Simulation summary

| Compound | System | Theory | Remark | Result |
|---|---|---|---|---|
| clean Cu(100) surface | reaction Hf(NMe2)4 → C8H23HfN4* + H* (by C-H scission; Hf(NMe2)4 = tetrakis(dimethylamido)hafnium) at a full inhibitor layer of aniline (bound by aniline → C6H6N* + ½ H2; 3.9 per nm²), less one molecule per cell,, slab cell with a surface area of 1.01 nm² | rev-vdW-DF2//r2SCAN+rVV10 | not checked against measurements; from a constrained structure, not a true saddle; the inhibitors move aside, over an unknown barrier | apparent barrier (transition state vs. separated reactants) 0.38 eV; reaction barrier from the adsorbed state 1.31 eV |
| bare TiN(100) | reaction [C4H9S]* + WOCl4 → Cl* + [C4H9S]WOCl3 at a full inhibitor layer of butanethiol (bound by BuSH → C4H9S* + ½ H2; 5.6 per nm²), 1.78 nm² cell | r2SCAN+rVV10 | not checked against measurements; from a constrained structure, not a true saddle; the reference layer relaxed to a lower form; the top may be a constrained point on the way into the layer | apparent barrier (transition state vs. separated reactants) 1.08 eV |
| Cl/Si(100)-(2×1) at one Cl per dimer atom | bis(cyclopentadienyl)ruthenium adsorbed, slab cell with a surface area of 1.18 nm² | transition-state theory on optB88-vdW//r2SCAN+rVV10 | not checked against measurements | kB T² d ln k_des/dT for molecular desorption at 250 °C 0.56 eV; base-10 logarithm of the rate constant for desorption of the intact molecule in s⁻¹ at 150 °C 9.7; base-10 logarithm of the rate constant for desorption of the intact molecule in s⁻¹ at 250 °C 11.0; base-10 logarithm of the rate constant for desorption of the intact molecule in s⁻¹ at 350 °C 11.9; base-10 logarithm of the rate constant for desorption of the intact molecule in s⁻¹ at 450 °C 12.5 |
| clean W(110) surface | reaction [C6H6N]* + MoCp2H2 → H* + [C6H6N]MoH(C5H5)2* (MoCp2H2 = bis(cyclopentadienyl)dihydridomolybdenum) at a full inhibitor layer of aniline (bound by aniline → C6H6N* + ½ H2; 2.7 per nm²), surface cell area 1.48 nm², p = 10 Pa | transition-state theory on rev-vdW-DF2//r2SCAN+rVV10 | not checked against measurements; from a constrained structure, not a true saddle; the product can fall back, so it assumes a further step that takes 1 s; the true top may be higher; with estimated vibrations | base-10 logarithm of the per-site net rate in s⁻¹ at 150 °C, assuming no competing reactions -11.0; base-10 logarithm of the per-site net rate in s⁻¹ at 250 °C, assuming no competing reactions -11.0; base-10 logarithm of the per-site net rate in s⁻¹ at 350 °C, assuming no competing reactions -11.5 |
| a-SiO₂ slab with 4.1 surface OH per nm² | dicarbonyl(cyclopentadienyl)cobalt adsorbed on a full inhibitor layer of (dimethylamino)trimethylsilane (bound by SiMe3(NMe2) + H* → SiC3H9* + C2H7N; 2.8 per nm²), less one molecule per cell,, slab cell with a surface area of 1.45 nm² | ωB97M-V//r2SCAN+rVV10 | not checked against measurements; one patch of a glass that a learned potential made; the slab has a lower form | molecular E_ads, negative for exothermic adsorption -0.69 eV |
| clean Ru(0001) surface | reaction Ru(EtCp)2 → C14H17Ru* + H* (by C-H scission; Ru(EtCp)2 = bis(ethylcyclopentadienyl)ruthenium) at a full inhibitor layer of (3-aminopropyl)triethoxysilane (bound by APTES → SiC9H22NO3* + ½ H2; 1.3 per nm²), less one molecule per cell,, slab cell with a surface area of 1.57 nm² | optB88-vdW//r2SCAN+rVV10 | not checked against measurements | ΔE_rxn (separated reactants → adsorbed products) -1.70 eV |
| amorphous MoO₃, OH coverage 4.1 nm⁻² (native MoOx model) | MoO2Cl2 adsorbed on a full inhibitor layer of acetic acid (bound by AcOH + OH* → C2H3O2* + H2O; 4.1 per nm²), slab cell with a surface area of 1.46 nm² | transition-state theory on rev-vdW-DF2//r2SCAN+rVV10 | not checked against measurements; a structure isn't fully relaxed; one patch of a glass that a learned potential made; the reference layer relaxed to a lower form; with estimated vibrations | base-10 logarithm of the rate constant for desorption of the intact molecule in s⁻¹ at 250 °C 12.6 |
| hydroxylated monoclinic HfO2(-111), with 2.3 terminal OH and 2.3 bridging OH per nm² | reaction MoCl5 → MoCl4* + Cl* at a full inhibitor layer of aniline (bound by aniline + OH* → C6H6N* + H2O; 4.6 per nm²), 1.31 nm² cell | r2SCAN+rVV10 | not checked against measurements; from a constrained structure, not a true saddle | apparent barrier (transition state vs. separated reactants) 5.29 eV; reaction barrier from the adsorbed state 5.97 eV; shift of the transition-state energy by the inhibitor, inhibited less uninhibited surface, each at its best site 8.29 eV |
| clean Mo(110) surface | H2 adsorbed on a full inhibitor layer of HCOOH (bound by HCOOH → CHO2* + ½ H2; 7.2 per nm²), slab cell with a surface area of 1.54 nm² | transition-state theory on rev-vdW-DF2//r2SCAN+rVV10 | r2SCAN+rVV10 missed its lab check on layers' densities and losses | base-10 logarithm of the rate constant for desorption of the intact molecule in s⁻¹ at 250 °C 13.0; base-10 logarithm of the rate constant for desorption of the intact molecule in s⁻¹ at 350 °C 13.0; base-10 logarithm of the rate constant for desorption of the intact molecule in s⁻¹ at 450 °C 13.0 |
| a-Si₃N₄ with 4.3 NH₂/nm² and 4.3 NH/nm² | tetrakis(dimethylamido)hafnium adsorbed on a full inhibitor layer of octylphosphonic acid (bound by OctPO3H2 + NH2* → PC8H18O3* + NH3; 4.3 per nm²), less one molecule per cell,, slab cell with a surface area of 1.16 nm² | transition-state theory on ωB97M-V//r2SCAN+rVV10 | not checked against measurements; one patch of a glass that a learned potential made; the reference layer relaxed to a lower form; the slab has a lower form; with estimated vibrations | base-10 logarithm of the rate constant for desorption of the intact molecule in s⁻¹ at 150 °C 11.3; base-10 logarithm of the rate constant for desorption of the intact molecule in s⁻¹ at 250 °C 12.9 |
| clean Pt(111) surface | reaction Ru(EtCp)(dmpd) → C14H19Ru* + H* (by C-H scission; Ru(EtCp)(dmpd) = (2,4-dimethylpentadienyl)(ethylcyclopentadienyl)ruthenium), slab cell with a surface area of 1.07 nm² | RPBE//r2SCAN+rVV10 | not checked against measurements; its electronic state is in doubt | reaction energy with the products still adsorbed and the surface annealed, referenced to the separated reactants 0.71 eV |
| hydroxylated (0001) surface of wurtzite ZnO with 5.6 bridging OH groups per nm² | reaction MoO2Cl2 → MoO2Cl* + Cl* at a full inhibitor layer of (dimethylamino)trimethylsilane (bound by SiMe3(NMe2) + H* → SiC3H9* + C2H7N; 2.8 per nm²), surface cell area 1.44 nm², p = 10 Pa | transition-state theory on r2SCAN+rVV10 | not checked against measurements; a product has no bond to the surface, and might desorb; a surface atom is drawn up, over an unknown barrier; from a constrained structure, not a true saddle; the polar slab has an unscreened field; the product can fall back, so it assumes a further step that takes 1 s; the top may be a constrained point on the way into the layer; with estimated vibrations | base-10 logarithm of the per-site net rate in s⁻¹ at 250 °C, assuming no competing reactions -7.7; base-10 logarithm of the per-site net rate in s⁻¹ at 400 °C, assuming no competing reactions -9.1; base-10 logarithm of the per-site net rate in s⁻¹ at 550 °C, assuming no competing reactions -9.9 |
| hydroxylated monoclinic ZrO2(-111), with 4.5 bridging OH per nm², carrying the product of O-H* + Ru(cymene)(chd) → O-Ru(cymene)(chd·H)* | H2 adsorbed, surface cell area 1.33 nm², p = 10 Pa | transition-state theory on HSE06-D3(BJ)//r2SCAN+rVV10 | not checked against measurements | base-10 logarithm of the equilibrium fractional coverage of the intact adsorbate at 250 °C, without reactions -8.6 |